Computed values

We ran PBE on VCrN2 (space group P63/mmc) (remark: doubtful; without LO-TO splitting) and found that its highest-frequency Γ mode without LO–TO splitting is 664 1/cm.

When 3R-MoSSe (-2% (0001) biaxial strain) is calculated with PBE+D3(BJ), the ε(0) is 14.

When Mg3As2 (space group Pn-3m) (on the lattice of Mg3P2) is calculated with HSE06@PBE, the calculated VBM–CBM gap is 1.5 eV. Experiment gives unstrained Mg3As2 (cubic, Ia-3) a band gap of 2.6 eV.

We ran PBE on TiMo3N4 (space group P-6m2) (+2% biaxial strain in the (11-20) plane) and found that its mean atomic volume is 10 Å³ per atom.